HSE06 on r²SCAN geometries gives an O atom (bonded to 3 In and 1 Zn at 2.07 to 2.17 Å) in a-InGaZnO₄ (sample 7, generated by quenching, no defect introduced) (remark: such values missed their lab check; a learned potential made the glass) a ¹⁷O quadrupole coupling C_Q (eQV_zz/h) of -2.06 MHz. HSE06 on r²SCAN geometries predicts that an O atom (bonded to 3 In; 3.39 Å from the defect) at interstitial H (charge +1; as a hydroxyl; nearest metals In at 2.5 Å, In at 2.7 Å, In at 2.7 Å, Ga at 2.8 Å and Ga at 2.9 Å) in amorphous In-Ga-O with In:Ga = 3:1 (remark: such values missed their lab check; a learned potential made the glass; includes a lasting rearrangement of the glass) has a ¹⁷O quadrupole coupling C_Q (eQV_zz/h) of 4.84 MHz. r2SCAN meta-GGA gives an O atom (bonded to 1 In and 3 Zn at 1.93 to 2.13 Å) in amorphous In-Zn oxide (In:Zn = 1:1) (defect-free, quenched sample 2) (remark: such values missed their lab check; a learned potential made the glass) a ¹⁷O quadrupole coupling C_Q (eQV_zz/h) of -1.10 MHz and an electric field gradient asymmetry parameter of 0.33. r2SCAN meta-GGA gives an O atom (bonded to 4 In; 3.05 Å from the defect) at an O vacancy (charge 0; the missing O was bonded to 3 In and 1 Zn; nearest metals In at 1.7 Å, In at 2.1 Å, Zn at 2.3 Å, In at 2.4 Å and Zn at 3.3 Å) in amorphous In-Ga-Zn oxide (In:Ga:Zn = 4:1:1) (remark: such values missed their lab check; a learned potential made the glass; it may ionize in a larger cell) a ¹⁷O quadrupole coupling C_Q (eQV_zz/h) of 2.44 MHz and an electric field gradient asymmetry parameter of 0.56. r2SCAN meta-GGA predicts that an O atom (bonded to 2 In and 1 Zn; 3.85 Å from the defect) at an O vacancy holding two H (charge +2; as one H on metal and a hydroxyl; the missing O was bonded to 2 In and 2 Zn; nearest metals Zn at 1.9 Å, In at 2.2 Å, In at 2.2 Å, Zn at 2.6 Å and Zn at 3.5 Å) in a-InGaZnO (In:Ga:Zn = 2:1:1) (remark: such values missed their lab check; a learned potential made the glass) has a ¹⁷O quadrupole coupling C_Q (eQV_zz/h) of 5.81 MHz and an electric field gradient asymmetry parameter of 0.61. LAK on r²SCAN geometries gives an O atom (bonded to 2 In and 2 Zn; 3.01 Å from the defect) at an O vacancy holding two H (charge 0; as two H on metals; the missing O was bonded to 3 In; nearest metals In at 2.0 Å, In at 2.3 Å, In at 2.8 Å, Zn at 3.5 Å and Zn at 3.6 Å) in amorphous In-Zn-O with In:Zn = 1:5 (remark: such values missed their lab check; a learned potential made the glass) a ¹⁷O quadrupole coupling C_Q (eQV_zz/h) of 1.06 MHz.